## LaIr<sub>2</sub>GaP (P4/nmm), (112) surface, P termination above Ir
r2SCAN meta-GGA results
work function: 3.64 eV

## Sn(SO3)2 (P21/c), Cr on Sn's site, in the growth that favours it most
r²SCAN with HSE06 band edges results
remark: further charges may be stable
formation energy with Fermi level at valence band top (charge 0): 1.50 eV
formation energy with Fermi level at valence band top (charge -1): 2.95 eV